Within GLLB-SC, wurtzite beryllium monosulfide [P6₃mc] is found to have a calculated E_gap of 5.60 eV. Experiment gives BeS (F-43m) a band gap of 5.5 eV.